Computed values

Calculations on an O atom (bonded to 3 In; 3.53 Å from the defect) at an O vacancy holding one H (charge -1; as H on metal; the missing O was bonded to 3 In and 1 Ga; nearest metals Ga at 1.5 Å, In at 2.4 Å, In at 2.4 Å, In at 2.5 Å and Ga at 3.6 Å) in a-In-Ga-O (cation ratio In:Ga = 1:1) with DFT-r2SCAN (remark: not checked against measurements; a learned potential made the glass; it may ionize in a larger cell; metals trap two of the electrons, and in HSE06 such forms are almost never as stable as charge +1; without the cell's charged background, about 0.2 eV higher per unit of positive charge; with the core hole its sign may differ) yield an initial-state O 1s core-level shift (CLS) from the mean O binding energy in the defect-free film of -0.78 eV and an O 1s BE shift (initial state only, same atom, defective minus pristine) of -0.02 eV. Calculations on an O atom (bonded to 3 In and 1 Ga; 3.04 Å from the defect) at interstitial H (charge +1; as a hydroxyl; nearest metals In at 2.3 Å, In at 2.5 Å, In at 2.8 Å, In at 2.8 Å and In at 2.8 Å) in a-In-Ga-O (cation ratio In:Ga = 2:1) with DFT-r2SCAN (remark: not checked against measurements; a learned potential made the glass; without the cell's charged background, about 0.2 eV higher per unit of positive charge; with the core hole its sign may differ) yield an initial-state O 1s core-level shift (CLS) from the mean O binding energy in the defect-free film of 0.34 eV and an O 1s BE shift (initial state only, same atom, defective minus pristine) of -0.07 eV. Calculations on an O atom (bonded to 3 In and 1 Ga; 2.98 Å from the defect) at an O vacancy holding one H (charge -1; as H on metal; the missing O was bonded to 2 In and 1 Ga; nearest metals In at 1.9 Å, In at 2.1 Å, Ga at 2.4 Å, Ga at 3.3 Å and Ga at 3.4 Å) in amorphous In-Ga-Zn-O (In:Ga:Zn = 3:2:1) with DFT-r2SCAN (remark: not checked against measurements; a learned potential made the glass; it may ionize in a larger cell; metals trap two of the electrons, and in HSE06 such forms are almost never as stable as charge +1; without the cell's charged background, about 0.2 eV higher per unit of positive charge; with the core hole its sign may differ) yield an initial-state O 1s core-level shift (CLS) from the mean O binding energy in the defect-free film of 0.04 eV and an O 1s BE shift (initial state only, same atom, defective minus pristine) of 0.02 eV. Calculations on an O atom (bonded to 2 Ga and 1 Zn; 2.60 Å from the defect) at an O vacancy (charge 0; the missing O was bonded to 2 Ga and 1 Zn; nearest metals Ga at 1.2 Å, Ga at 1.5 Å, Zn at 2.7 Å, Ga at 3.5 Å and Zn at 3.6 Å) in amorphous Ga-Zn oxide (Ga:Zn = 2:1) with DFT-r2SCAN (remark: not checked against measurements; a learned potential made the glass; includes a lasting rearrangement of the glass; with the core hole its sign may differ) yield an initial-state O 1s core-level shift (CLS) from the mean O binding energy in the defect-free film of -0.14 eV and an O 1s BE shift (initial state only, same atom, defective minus pristine) of 0.10 eV.